Calculated properties

Formula	Space group	Case	Theory	Remark	Isotropic hyperfine constant a$_{iso}$ of ¹³⁹La [MHz]	Lanthanum-139 axial hyperfine parameter b (with A∥ = a + 2b) [MHz]
hexagonal La2O3	P-3m1	Y on La's site, charge +1, spin 1/2, about C1 symmetry, nucleus: La with 7 O at 2.32 to 2.78 Å, 2.78 Å from the atom with the most spin	DD-PBE0 on HSE06 geometries	the isotropic part lacks core polarization	-16.0	2.25